Simulation summary

tetragonal Ga2Mn2YC (P4/mmm) by DFT-PBEsol (remark: without LO-TO splitting) → highest phonon wavenumber at q = 0 (without LO–TO splitting) 609 cm-1
tetragonal Ru2SrGeAs (I4mm), (001) biaxial strain, ε = +1% by DFT-PBEsol (remark: without LO-TO splitting) → highest phonon wavenumber at q = 0 (without LO–TO splitting) 276 cm-1
BaSrBeAs2 (Cmc21) by PET-OMat-S (machine-learned potential) (remark: without LO-TO splitting) → highest phonon wavenumber at q = 0 (without LO–TO splitting) 496 cm-1
orthorhombic AlRu3NbTi (Amm2) by hybrid DFT (HSE06) (remark: without LO-TO splitting) → highest phonon wavenumber at q = 0 (without LO–TO splitting) 335 cm-1
Ge3PO4F3 (P1) by DFT (r2SCAN) (remark: without LO-TO splitting) → highest phonon wavenumber at q = 0 (without LO–TO splitting) 1061 cm-1
HgMoO4 (C2/c) by DFT (r2SCAN) (remark: without LO-TO splitting) → highest phonon wavenumber at q = 0 (without LO–TO splitting) 932 cm-1
CsLuO2 (P63/mmc) by MACE-MPA-0 (machine-learned potential) (remark: without LO-TO splitting) → highest phonon wavenumber at q = 0 (without LO–TO splitting) 489 cm-1
orthorhombic AlCuPt (Ama2) by DFT-PBEsol (remark: without LO-TO splitting) → highest phonon wavenumber at q = 0 (without LO–TO splitting) 323 cm-1